Calculated properties

r²SCAN predicts that an O atom (bonded to 2 Ga and 2 Zn; to 2 Ga and 1 Zn without the defect; 3.67 Å from the defect) at interstitial H (charge -1; as H on metal; nearest metals Ga at 1.7 Å, Zn at 1.7 Å, Ga at 2.6 Å, Zn at 2.9 Å and Zn at 3.3 Å) in Ga-Zn-O in the amorphous phase (Ga:Zn at. ratio 1:2) (remark: such values missed their lab check; a learned potential made the glass; usually not the lowest form at this charge) has a ¹⁷O C_Q of -2.69 MHz and an EFG asymmetry parameter η of 0.57.